r2SCAN meta-GGA gives AuCu6Si2 (C2/m) a shortest Cu–Si bond length of 2.39 Å and a shortest Au–Si bond length of 2.52 Å.

r2SCAN meta-GGA gives Ga2MnTi5 (I4/mmm) a L* value of 78, an a* (CIELAB colour) of 0.00, a CIELAB b* of -2 and a chroma (C*_ab) of 2.

r2SCAN meta-GGA predicts that AlGaCuTa (Pmmm) has a ħω_p (intraband, unscreened) of 5.18 eV, a smallest principal value of unscreened ħω_p of 5.02 eV, a lowest plasmon frequency of 17.67 eV, a fraction of incident sunlight absorbed by an opaque specimen of 49 %, a visible light transmission (VLT) through a 10 nm film of 26 % and a spectral width of the indefinite-permittivity range of 0.00 eV.

r2SCAN meta-GGA predicts that AlFe8NbTa2 (P3m1) has an average atomic basin volume of tantalum from Bader analysis of 15.6 Å3, an average atomic basin volume of niobium from Bader analysis of 14.3 Å3, an average atomic basin volume of iron from Bader analysis of 12.9 Å3 and an average atomic basin volume of aluminum from Bader analysis of 10.2 Å3.